Al4WTi (Amm2) was studied in EAM (force field), where its lowest zone-centre optic mode frequency (negative when imaginary) equals 105.8 1/cm.
Within PET-OMat-S (machine-learned potential), In5PSb4 (R3m) is found to have a lowest zone-centre optic mode frequency (negative when imaginary) of 19.13 1/cm.
inverse perovskite SnSr3O was studied in r2SCAN, where its lowest zone-centre optic mode frequency (negative when imaginary) equals 81.15 1/cm.
niobium disulphide (P-3m1) (under biaxial strain of +1% in the (0001) plane) was studied in PBE+D3(BJ), where its lowest zone-centre optic mode frequency (negative when imaginary) equals 229.4 1/cm.
Within PBEsol, MoTiC2 (P4/mmm) is found to have a lowest zone-centre optic mode frequency (negative when imaginary) of 237.5 1/cm.
Hg2ZnSTe2 (P3m1) was studied in PBE, where its lowest zone-centre optic mode frequency (negative when imaginary) equals 19.20 1/cm.
PbScPBr2 (P-6m2) (at 1.5 gigapascals) was studied in LDA, where its lowest zone-centre optic mode frequency (negative when imaginary) equals -131.5 1/cm.
Within CHGNet 0.3.0 (machine-learned potential), a 2D slab of ordered MoS0.5Se1.5 (under an in-plane biaxial strain of +1.5%) is found to have a lowest zone-centre optic mode frequency (negative when imaginary) of 98.89 1/cm.
rock-salt InN (Fm-3m) (+0.8% biaxial strain in the (001) plane) was studied in RPBE, where its lowest zone-centre optic mode frequency (negative when imaginary) equals 195.0 1/cm.
cubic lead hafnate was studied in PBEsol, where its lowest zone-centre optic mode frequency (negative when imaginary) equals -111.8 1/cm, its average high-frequency dielectric constant equals 6.706, its directionally averaged long-wavelength refractive index equals 2.590 and its birefringence Δn (n_e − n_o) equals 0.000.
Os2TiMgC4 (P4mm) was studied in PET-OMat-S (machine-learned potential), where its lowest zone-centre optic mode frequency (negative when imaginary) equals -92.09 1/cm.
Within PBE, CsLiS (P63/mmc) is found to have a lowest zone-centre optic mode frequency (negative when imaginary) of 41.68 1/cm.